Calculated properties

BaCo₄RuO₇ (No. 9) by r2SCAN+U -> E_f -1.5 eV per atom
Li₂CaB₆Te₂ (No. 8) by r2SCAN+rVV10 -> crystallographic density Dx 3.48 g/cm3, cohesive energy of the solid 4.91 eV per atom
CsTl₂Fe₃O₆ (No. 150) by r2SCAN+rVV10 -> shear modulus μ 24 GPa, E 63 GPa
CuMg₃SbF₅ (No. 125) by r2SCAN+rVV10 -> crystallographic density Dx 4.31 g/cm3, energy relative to competing phases 231 meV atom⁻¹, cohesive energy of the solid 4.40 eV per atom, DOS at EF 0.08 per eV per atom
AlSi (I4/mmm) by r²SCAN -> E_f 0.3 eV per atom
TlGaSe2 (P41212) by r2SCAN+rVV10 -> E_f -0.7 eV per atom
GaSi₅ (No. 64) by r²SCAN -> volume 20 Å³/atom
In₂CrO₃ (No. 14) by r2SCAN+U -> E_f -1.7 eV per atom
Ba₃SnTe (No. 62) by r²SCAN -> shear modulus μ 13 GPa, E 33 GPa
Ti₄CN₂ (No. 62), spin-unpolarized by r2SCAN+rVV10 -> volume 11 Å³/atom
Ni₃Pt₂Cm₄Hf₅Ge₄As₂F₁₀ (No. 160) by HSE -> calculated energy band gap 0.3 eV
Ag₄TeO₅(401̄) surface (No. 15) by r²SCAN (remark: may be polar) -> surface energy 0.7 J/m2
Mn₂TiGa (No. 225) by r²SCAN -> shear modulus μ 57 GPa, E 141 GPa
Mn₇As₃ (No. 186) by r2SCAN+rVV10 -> magnetic moment 0.0 μB per atom
In₃AsS₆ (No. 92) by r2SCAN+rVV10 -> magnetic moment 0.0 μB per atom
BiPd₂ZrS₆ (No. 6) by r2SCAN+rVV10 -> crystallographic density Dx 5.40 g/cm3, energy relative to competing phases 74 meV atom⁻¹, cohesive energy of the solid 4.37 eV per atom, DOS at EF 0.03 per eV per atom